Compound & System & Theory & WBI_min(Pt–Cl) & Largest Pt–Cl Wiberg bond order & Smallest Pt–O(hydroxide) Wiberg bond index (WBI) & Maximum Pt–OH Wiberg bond index \\
\hline
aqueous [PtCl3(OH)3]²⁻ & octahedral, singlet & ωB97M-V/SMD//B3LYP-D4 with no outer waters & 0.44 & 0.45 & 0.48 & 0.49 \\